formula & symmetry & case & functional & calculated largest energy gap near the Fermi level [eV] & calculated energy of the lowest unoccupied state relative to the highest occupied state [eV] \\
\hline
LaYO3 & P3m1 & - & GGA-PBE & 4.007 & 4.007 \\
SiS2 & - & Ga substituting for Si in a sheet, 1 in 8 & PBE+D3 & 3.308 & 0.000 \\
ScInSi2O7 & C2 & - & GGA-PBE & 3.496 & 3.496 \\
InGa2Al3N6 & Cm, No. 8 & - & GGA-PBE & 2.002 & 2.002 \\
rhombohedral KNbO3 & R3m, No. 160 & chlorine on the oxygen site, 4.76% Cl-doped & r²SCAN & 1.955 & 0.000 \\
In2Al3As5 & C2, No. 5 & - & PBEsol+D3(BJ) & 0.752 & 0.752 \\
SnSi5C6 & P3m1, No. 156 & - & GFN1-xTB (tight binding) & 1.843 & 1.843 \\
Zr3TiS5Se3 & P3m1, No. 156 & - & r2SCAN+rVV10 & 0.500 & 0.500 \\